- VPt3Se6Te2 (P3m1): r²SCAN spin polarization ratio near the Fermi energy 52.64 %, largest atomic spin magnetic moment 1.870 Bohr magnetons
- Hf2ReS5Te (Cm): rev-vdW-DF2 (remark: doubtful: the average over energy may be far from the value at the Fermi level itself, and can even change the other way) density of states within about 0.2 eV of the Fermi energy 0.394 states/eV per atom